Calculated properties

crystal; method; remark; result
amorphous La87Mg13 oxide; r2SCAN meta-GGA; a learned potential made the glass; static relative permittivity εr 27.7
a-Ge₃₉As₂₆Se₃₅; r2SCAN meta-GGA; a learned potential made the glass; static relative permittivity εr 16.3
amorphous 67ZrO₂–5GeO₂–28TeO₂ (mol%); r²SCAN+rVV10; a learned potential made the glass; "gravimetric density 5.344 g/cm3; elastic modulus 96.9 GPa; average cation coordination 5.59; mean nearest-neighbour bond distance 2.081 Å; formation energy per atom -2.83 eV/atom"
amorphous 79.5HfO₂–13.6Al₂O₃–6.8SrO (mol%); r2SCAN meta-GGA; a learned potential made the glass; static relative permittivity εr 16.3
amorphous Sb20Si16Se64; r²SCAN with HSE06's shift; a learned potential made the glass; n (λ = 1550 nm) 2.659
a-Si₀.₇₂Al₀.₁₇B₀.₁₁O₀.₉₁₁N₀.₆₃₃; r²SCAN with HSE06's shift; a learned potential made the glass; "calculated Tauc gap 4.99 eV; n (λ = 633 nm) 1.730"
a-Ga₁₁Ge₈Te₅₈.₃S₂₂.₇; HSE06 hybrid DFT; a learned potential made the glass; calculated Eg excluding tail states 1.46 eV
a-Ag₅Se₉₅; r²SCAN with HSE06's shift; a learned potential made the glass; n (λ = 1550 nm) 3.052
amorphous 55SnO₂–45ZnO (mol%); r2SCAN meta-GGA; a learned potential made the glass; static relative permittivity εr 15.3
a-Ge₃₃Se₅₃Te₁₄; r²SCAN with HSE06's shift; a learned potential made the glass; n (λ = 1550 nm) 2.749
amorphous 65SiO₂–28MgO–7ZrO₂ (mol%); r²SCAN with HSE06's shift; a learned potential made the glass; "calculated Tauc gap 5.63 eV; n (λ = 633 nm) 1.584"
a-Ge₄₅Si₁₆Se₃₉; r²SCAN with HSE06's shift; "a learned potential made the glass; this method failed a lab check: Tauc gap, between like materials"; calculated Tauc gap 0.862 eV